Simulation summary

| Formula | Symmetry | System | Theory | Result |
|---|---|---|---|---|
| MgAlGaO₄ | Imma | - | evGW0@r²SCAN | calculated smallest direct gap 6.430 eV |
| Li₂MgCdN₂ | R3m | - | optB88-vdW | calculated smallest direct gap 0.395 eV |
| Ga₂AlIn₂N₅ | R3m | - | hybrid DFT (HSE06) | calculated smallest direct gap 1.503 eV; hole mass (harmonic mean over directions) 0.506 m_e |
| Rb2GaF5 | P4/mmm | - | HISS | calculated smallest direct gap 9.101 eV; shear modulus (Hill average) 13.92 GPa; Young's modulus (Hill average) 35.31 GPa; elastic constant C11 42.46 GPa; elastic constant C12 5.12 GPa; elastic constant C13 14.64 GPa |
| SrCaNCl | R3̄m | - | hybrid DFT (HSE06) | calculated smallest direct gap 3.188 eV |
| Ga₂PSb | Cm | - | HISS | calculated smallest direct gap 1.446 eV |
| Cd₂Zr₃O₈ | C2/m | - | PBE0 | calculated smallest direct gap 5.694 eV; shear modulus (Hill average) 36.52 GPa; Young's modulus (Hill average) 99.81 GPa; Poisson's ratio (Hill average) 0.366; longitudinal speed of sound in a polycrystal 5.537 km/s; transverse speed of sound in a polycrystal 2.543 km/s |
| In₂S₂Se | Immm | on the lattice of Sc2S2Se | hybrid DFT (HSE06) | calculated smallest direct gap 1.563 eV |